Simulation summary

Formula & System & Theory & Remark & ¹⁷O quadrupolar coupling constant C_Q [MHz] \\
\hline
a-InGaZnO₄ (low density, 5.24 g/cc) & O atom (bonded to 2 In and 2 Zn; 2.89 Å from the defect) at interstitial H (charge -1; as H on metal; nearest metals Zn at 1.8 Å, In at 1.9 Å, Zn at 2.7 Å, Ga at 2.7 Å and In at 2.8 Å) & LAK on r²SCAN geometries & such values missed their lab check; a learned potential made the glass; usually not the lowest form at this charge; includes a lasting rearrangement of the glass & 2.08 \\